Calculated properties

PBEsol gives zinc blende AlP (F-43m, cubic) (ε_[111] = -1%, uniaxial) a calculated Eg of 1.36 eV. In the lab, unstrained AlP (F-43m) shows a band gap of 2.52 eV (0 K, indirect).
HSE06@PBE gives cassiterite (SnO2) (-4.5% (001) biaxial strain, out-of-plane dimension fixed) a calculated Eg of 3.79 eV. Experiment gives unstrained SnO2 (rutile, P42/mnm) a band gap of 3.5 eV.
GW (G0W0 from PBE) gives zinc blende CdS (+3.6% [111] uniaxial strain, lateral dimensions fixed) a calculated Eg of 1.76 eV. Experiment gives unstrained CdS (zincblende, F-43m) a band gap of 2.53 eV.
HSE06 predicts that α-CsCl (Pm-3m) (at 4.5 GPa) has a calculated Eg of 6.31 eV. In experiments on CsCl (Pm-3m) at ambient pressure, the band gap is 8.3 eV.